First-principles data

r²SCAN+U+rVV10 run on Mn3PdO8 (space group R-3m) finished: mean phonon frequency (Mn) = 330 cm-1, mean phonon frequency (Pd) = 270 cm-1, mean phonon frequency (O) = 498 cm-1
r²SCAN + SOC run on AgCuIn2Te4 (space group I-4) (remark: The undoped crystal's own electrons and holes change the coefficient by 10 μV/K or more up to 10¹⁸ per cm³ at 600 K and up to 10¹⁹ at 900 K, and the second set's often at heavier doping and lower temperature too. Those values, of which some even have their sign reversed, hang on the gap, and on giving electrons and holes the same relaxation time. r2SCAN usually makes a gap too narrow. HSE06 gives these bands a gap of 0.75 eV) finished: undoped Seebeck coefficient (300 K) = -390 μV/K, undoped Seebeck coefficient (600 K) = -189 μV/K, undoped Seebeck coefficient (900 K) = -130 μV/K
DFT (r2SCAN) run on InNb3O24P6 (space group R3) (remark: signs depend on the cell's orientation) finished: second-harmonic coefficient (d33) = -2.18 pm/V, second-harmonic coefficient (d11) = -1.46 pm/V, second-harmonic coefficient (d22) = 1.03 pm/V, second-harmonic coefficient (d31) = 0.73 pm/V
r²SCAN + SOC run on Cd4HgO5 (space group C2/m), p-type carriers (remark: The undoped crystal's own electrons and holes change the coefficient by 10 μV/K or more up to 10²¹ per cm³ at 300 K, up to 10²¹ at 600 K and up to 10²¹ at 900 K, and the second set's often at heavier doping and lower temperature too. Those values hang on the overlap, and on giving electrons and holes the same relaxation time. r2SCAN can close a real gap) finished: Seebeck coefficient at 600 K (doping 1e+18 per cm³) = 30 μV/K, Seebeck coefficient at 600 K (doping 1e+19 per cm³) = 33 μV/K, Seebeck coefficient at 600 K (doping 1e+20 per cm³) = 54 μV/K, Seebeck coefficient at 600 K (doping 1e+21 per cm³) = 126 μV/K
r²SCAN+U run on CuFeLa2O6 (space group R-3) finished: volume = 11.8 Å³ per atom
HSE06 + SOC run on AgInSeTe (space group Cc) finished: undoped Seebeck coefficient (600 K) = -498 μV/K, undoped Seebeck coefficient (900 K) = -340 μV/K
DFT (r2SCAN) run on B3C2Y2 (space group Cmmm) finished: resistivity at 300 K = 22.0 μΩ cm
HSE06 + SOC run on CdLi2Sn (space group F-43m), p-type carriers finished: highest power factor over relaxation time (300 K) = 6.4 ×10¹⁰ W/(m K² s), highest power factor over relaxation time (600 K) = 20 ×10¹⁰ W/(m K² s), highest power factor over relaxation time (900 K) = 39 ×10¹⁰ W/(m K² s)